[PBEsol] HfS4Zr (space group Pc, monoclinic): average distance from Zr to its 7 nearest neighbors = 2.603 Å, average distance from Hf to its 7 nearest neighbors = 2.588 Å
[r2SCAN] Zr3SnSi4S2O14 (space group Pm): average distance from Zr to its 7 nearest neighbors = 2.230 Å, average distance from Sn to its 7 nearest neighbors = 2.244 Å
[r2SCAN] GeHfSi3Zr3 (space group Pm, monoclinic): average distance from Zr to its 7 nearest neighbors = 2.792 Å
[PBEsol] HfO16Zr7 (space group P1, triclinic): average distance from Zr to its 7 nearest neighbors = 2.151 Å
[PBEsol] O4TiZr (space group P21, monoclinic): average distance from Zr to its 7 nearest neighbors = 2.133 Å